First-principles data

## tetragonal P4mm PbTiO3 (001) grown on a SrO-terminated SrRuO3(001) bottom electrode and capped with a Pd(001) top electrode, in short circuit, 17 cation planes thick, ending in TiO2, cubic perovskite SrRuO3 and fcc Pd strained to fit the film, abrupt single-domain model, polarized toward the top interface, at the interface that the polarization points toward
r²SCAN+rVV10 results
remark: not checked against measurements
film–electrode spacing, measured from the outermost cations to the first electrode plane: 2.05 Å
interface-plane rumpling on the electrode side: 0.00 Å
areal Bader charge density of the nearer half of the electrode: -0.56 e/nm²
mean Bader charge on the outermost oxygen atoms of the film: -1.18 e
greatest out-of-plane protrusion of the film's O atoms past its interfacial cation layer: -0.16 Å